{"compound": "monoclinic HfO2", "system": "complex of fluorine replacing oxygen and an oxygen monovacancy, 4-fold Hf-coordinated O site (mean distance 2.20 Å) and 3-fold Hf-coordinated O site (mean distance 2.08 Å), total magnetic moment 1 μB for q = +2 and 0 μB for q = +1, metastable configuration for q = +2", "method": "DD-r2SCAN", "remark": "the pair isn't bound at some charges", "trap level Et − Ev (2+/1+) [eV]": 3.92, "trap depth Ec − Et (2+/1+) [eV]": 2.66}
{"compound": "an extra Ru atom in amorphous SiBCN with 8% H", "system": "mean over cells' lowest sites", "method": "r2SCAN+rVV10 on r2SCAN geometries", "remark": "not checked against measurements; the glass is a bond-switching model; the guest binds to a flaw of the glass in some cells", "trap level Et − Ev (0/1−) [eV]": 1.96}
{"compound": "4H-SiC", "system": "rhodium interstitial, charge-state-specific ground-state geometry", "method": "r2SCAN", "remark": "the spin is unsure; not checked against measurements", "trap level Et − Ev (1+/0) [eV]": 0.78, "pressure dependence of the (+1/0) level above EV, d(ET − EV)/dP [meV/GPa]": 20, "pressure derivative of the (+1/0) level depth below the conduction-band minimum [meV/GPa]": -18}
{"compound": "zinc-blende ZnTe", "system": "tungsten interstitial", "method": "r2SCAN+rVV10 with HSE06 band edges", "remark": "a lower state may be missing; spin-orbit coupling matters here, and is left out; less sure for a partly filled d or f shell; a charge may not be stable", "trap level Et − Ev (0/2−) [eV]": 2.11, "trap depth Ec − Et (0/2−) [eV]": 0.21}
{"compound": "B-Ta2O5", "space_group": "C2/c", "system": "fluorine replacing oxygen, occupying 8f with 2 Ta neighbours at an average 1.92 Å", "method": "r2SCAN with HSE06 band edges + a polaron self-interaction correction", "remark": "the host's gap is unsure; this method missed its lab check", "trap level Et − Ev (1+/0) [eV]": 4.26, "trap depth Ec − Et (1+/0) [eV]": 0.48}
{"compound": "cubic In2O3", "system": "vanadium replacing indium, at the 24d position, 6 × O at ⟨d⟩ = 2.19 Å", "method": "DD-RSH-CAM", "remark": "less sure for a partly filled d or f shell; the host's gap may be too wide; this method missed its lab check", "trap level Et − Ev (2+/1+) [eV]": 1.71, "trap depth Ec − Et (2+/1+) [eV]": 1.97, "trap level Et − Ev (1+/0) [eV]": 2.43, "trap depth Ec − Et (1+/0) [eV]": 1.25}
{"compound": "beta-Si3N4", "system": "iridium interstitial, spin magnetic moments of 1 and 0 μB in charge states 0 and -1, respectively", "method": "r2SCAN", "remark": "this method missed its lab check", "trap level Et − Ev (0/1−) [eV]": 2.55, "trap depth Ec − Et (0/1−) [eV]": 2.44}
{"compound": "N_O in amorphous In-Ga-Zn-O (In:Ga:Zn = 3:1:2)", "system": "at an O site originally bonded to Zn at 1.94 Å, Ga at 1.95 Å, Zn at 2.06 Å, In at 2.24 Å", "method": "HSE06", "remark": "a learned potential made the glass; not checked against measurements, and a related check on crystals missed; one site in one model; may include the glass's own relaxation", "trap level Et − Ev (1+/1−) [eV]": 1.35}